Computed values

DFT (PBEsol) run on (100) CsBeF₃ surface (P2₁2₁2₁, No. 19), d_slab = 9.6 Å finished: electron affinity = 0.83 eV
vdW-DF-cx run on B2 CoGa, palladium dopant on a cobalt site, 1/16 substitution (remark: doubtful: it includes the strain energy of another functional's geometry) finished: substitution energy = 0.06 eV
DFT (PBEsol) run on B2 cobalt monoaluminide, boron dopant on an aluminum site, doped with 6.25% boron (remark: doubtful: the k-mesh, or the interpolation on it, may be too coarse) finished: density of states within about 0.4 eV of the Fermi level = 0.494 states/eV per atom
r2SCAN meta-GGA run on barium monosilicide (BaSi) (Pnma, No. 62), (010)-oriented surface, d_slab = 10.2 Å (remark: doubtful: it includes the strain energy of another functional's geometry) finished: surface energy = 0.52 J/m2